| Formula | Symmetry | System | Method | Remark | Result |
|---|---|---|---|---|---|
| MnCoLiAu₆ | Cm | - | HSE06 | doubtful: the cells may be in different spin or electronic states, so their differences needn't come from the stated change | average DOS within approximately ±0.2 eV of the Fermi level 0.272 states/eV per atom; spin polarisation near the Fermi level -23.87 % |
| SrCaNi2Al6 | Amm2 | on the lattice of SrCaPt2Al6 | LDA | - | average DOS within approximately ±0.2 eV of the Fermi level 0.529 states/eV per atom |
| HfVS3Te | P3m1 | -3% biaxial strain in the (0001) plane | r2SCAN+rVV10 | - | magnetization M 0.23 μB per atom |
| 1T-TaTe2 | P-3m1 | - | r2SCAN+SOC | - | average DOS within approximately ±0.2 eV of the Fermi level 0.604 states/eV per atom |